{"compound": "HfZr₂C₃", "space_group": "P3̄m1", "method": "r2SCAN", "volume [Å³/atom]": 12.9}
{"compound": "Ga₃SiCN₃", "space_group": "Pm", "method": "r2SCAN", "volume [Å³/atom]": 11.0}